Computed values

Compound & Space group & System & Theory & Remark & Result \\
\hline
O dangling bond singly backed by Si near the interface of SiO$_2$ on Si$_{0.5}$Ge$_{0.5}$(001) coherently strained to Si & - & 5.3 Å into the amorphous SiO2 from interface 1, total charge 0, reaction: O-H + H′2 → O-H′ + HH′ & HSE06 & one path at one site in one model; the products have a lower arrangement; this method missed its lab check & reverse energy barrier 2.89 eV \\
HfSiO4 & I41/amd & F on O's site next to a vacancy of Hf, charge 0, spin 1/2, about C1 symmetry, nucleus: Si with 4 O at 1.60 to 1.69 Å, 1.69 Å from the atom with the most spin & HSE06 & this charge is never the stable one; the isotropic part lacks core polarization & weakest principal silicon-29 hyperfine coupling 31.0 MHz; median-magnitude eigenvalue of A(²⁹Si) 33.6 MHz; ²⁹Si principal hyperfine coupling constant of largest magnitude 34.4 MHz \\
β-Ga2O3 & C2/m & Fe on Ga's site next to Zn on Ga's site, in its lowest form at each charge & DD-r2SCAN & the supercell may bias an open shell's anisotropy; not checked against measurements & lowest principal value of the defect elastic dipole, q = -1, Fermi energy at the valence-band maximum (expansion positive) 5.3 eV; middle of the three eigenvalues of the elastic dipole P, charge state q = -1, Fermi level pinned at the VBM, P > 0 for expansion 5.9 eV; P$_1$ in the -1 charge state for E$_F$ = E$_v$ (elastic dipole principal values ordered P$_1$ ≥ P$_2$ ≥ P$_3$, positive for dilatation of the crystal) 6.4 eV \\
a-In-Ga-O (cation ratio In:Ga = 1:2) & - & O atom (bonded to 1 In and 2 Ga; 3.63 Å from the defect) at interstitial H (charge -1; as a hydroxyl; nearest metals In at 2.5 Å, In at 2.5 Å, In at 2.5 Å, Ga at 2.9 Å and Ga at 3.1 Å) & r2SCAN & not checked against measurements; a learned potential made the glass; metals trap two of the electrons, and in HSE06 such forms are almost never as stable as charge +1; includes a lasting rearrangement of the glass; without the cell's charged background, about 0.2 eV higher per unit of positive charge; with the core hole its sign may differ & O 1s XPS binding energy shift (initial-state approximation) referenced to the mean of all O sites in the defect-free film 0.32 eV; initial-state O 1s core-level shift (CLS) from the same atom's binding energy in the pristine structure 0.33 eV \\
SiO$_2$(101) (α-cristobalite, 4.9 single silanols/nm²) & - & reaction Ta-O-H* + AlMe3 → Ta-O-AlMe2* + CH4 (next cycle's ligand exchange; following O-H* + TaCl5 → O-TaCl4* + HCl and then O-TaCl4* + H2O → O-TaCl3(OH)* + HCl and then O-TaCl3(OH)* + H2O → O-TaCl2(OH)2* + HCl and then O-TaCl2(OH)2* + H2O → O-TaCl(OH)3* + HCl and then O-TaCl(OH)3* + H2O → O-Ta(OH)4* + HCl; the grafted Ta is bonded to one O and one OH of the surface), 1.63 nm² cell & rev-vdW-DF2//r2SCAN+rVV10 & not checked against measurements & energy change on reactant adsorption (adsorbed minus separated) -1.36 eV; final-state energy with the by-product desorbed, referenced to the isolated reactants -2.49 eV; ΔE from infinitely separated reactants to infinitely separated products for the best of the sites tested -2.67 eV; reaction energy from isolated reactants to adsorbed products (before desorption) -2.56 eV; E$_{des}$ of the gas-phase product 0.07 eV \\
bare Mo(110) & - & ordered monolayer of the carboxylic acid C7H5F9O2 (R-COOH → RCOO* + ½ H2, R = 1H,1H,2H,2H-perfluorohexyl), 3.58 molecules per nm², 1 per cell & rev-vdW-DF2 & this kind of calculation missed its lab check; such tilts were far too large; a carboxylate has bent over, and binds through its carbon too & angle between the chain axis and the surface normal 35 ° \\
Al1 Rh1 & #221 & Mg randomly substituted for Al, 6.1 per 100 lattice sites, or 12% of the Al sites, atoms at rest, averaged over directions & r2SCAN + Kubo-Greenwood on PBEsol geometries & over 15% unsure, as the sampled cells differ; the extrapolation to zero broadening is over 20% unsure; the cells have too few levels near the Fermi level for a sure extrapolation & ρ$_0$ 4.9 micro-ohm cm; residual electrical resistivity normalized by defect concentration 0.80 μΩ cm per % of sites \\
adsorbate-free Co(0001) surface & - & ordered monolayer of the alcohol C10H5F17O (R-OH → RO* + ½ H2, R = 1H,1H,2H,2H-perfluorodecyl), 3.17 molecules per nm², 1 per cell & r2SCAN+rVV10 on rev-vdW-DF2 geometries & this kind of calculation missed its lab check; such changes were mostly too negative & overlayer-induced change in work function ΔW -0.64 eV \\
bare InP (110) surface & - & reaction Sb(CH3)3(g) → Sb(CH3)2* + CH3* (dissociative adsorption; Sb(CH3)2 goes to the P atom and CH3 to the In atom) at two bonded surface atoms (bare In and bare P), 1.47 nm² cell & HSE06-D3(BJ)//r2SCAN+rVV10 & its k-points omit Γ, so the gap may be too wide & calculated thin-slab band gap with surface states for the starting surface 2.37 eV; top of the slab's occupied states referenced to vacuum before the step -5.83 eV; energy of the slab's lowest unoccupied state relative to the vacuum level before reaction -3.46 eV; calculated energy gap of the thin slab including surface states at the reaction's saddle point 1.87 eV; calculated post-reaction bandgap of the thin slab with surface states included and the products still adsorbed 2.39 eV \\
Ag at an Ta site in a-TaC & - & mean over sites & r2SCAN & not checked against measurements; a learned potential made the glass; some hops differ from the host atom's; only 2 sites gave a value; sites were chosen for an easy hop of the host's atom & dopant–vacancy pair binding energy, adjacent Ta vacancy, positive if attractive 0.05 eV \\
adsorbate-free Rh(111) surface & - & ordered monolayer of the alcohol C4H10O (R-OH → RO* + ½ H2, R = butyl), 4.6 molecules per nm², 2 per cell & rev-vdW-DF2 & this kind of calculation missed its lab check; such tilts were far too large & average angle between the molecular tails and the surface normal 37.5 ° \\
CH2CH2OH adsorbed on Ru(0001) precovered with 3.1 Me-amd per nm² & - & 1.59 nm² cell, Me-amd: N,N'-dimethylacetamidinate & RPBE//rev-vdW-DF2 & the same calculation in rev-vdW-DF2 missed its lab check on clean surfaces; the clean surface's cell may differ in width & ΔE$_{ads}$ relative to the clean surface (positive = weaker adsorption) 1.87 eV \\